Q: What does HISS give for a monoclinic LaAl3O6(001) slab (C2/c, No. 15) (8.2 Å film)?
A: The E_vac − E_CBM is 2.02 eV.

Q: What does PET-MAD-S 1.6+D3(BJ) (machine-learned potential) give for cubic Li4V4Os4SnPb3 (P-43m, No. 215)?
A: The polycrystalline transverse sound velocity is 0.986 km/s and the elastic Debye temperature θ_D is 135.4 K.

Task: estimate the hybrid DFT (HSE06) result for Ta substituting for V in Zr2V3Ir (R-3m) (1 in 12).
Answer: density of states within about 0.4 eV of the Fermi energy 0.447 states/eV per atom

Task: estimate the DFT (PBEsol) result for a trigonal Hg3S2Se(11-20) slab (P3m1, No. 156) (6.3 Å film).
Answer: surface formation energy 0.25 J m-2

Q: What does r2SCAN+SOC give for a tetragonal Y2IrSi2(100) slab (P4/mbm, No. 127) (9.7 Å film)?
A: The work function φ is 3.30 eV.

Q: What does LAK give for W2RuB2 (P4/mbm)?
A: The density of states within about 0.4 eV of the Fermi energy is 0.529 states/eV per atom.

Q: What does r2SCANh give for a Sb(Te) center in monoclinic CuAlSTe (Cc, No. 9) (1 in 8)?
A: The theoretical widest band gap in the vicinity of the Fermi level is 1.577 eV, the theoretical HOMO-LUMO gap is 0.698 eV, the total spin moment m_s of the cell is 1 μ_B and the maximum atom-resolved spin moment is 0.215 μ_B.

Q: What does hybrid DFT (HSE06) give for a hexagonal CaZnGe(11-20) slab (P63/mmc, No. 194) (8.5 Å film)?
A: The E_vac − E_CBM is 3.16 eV.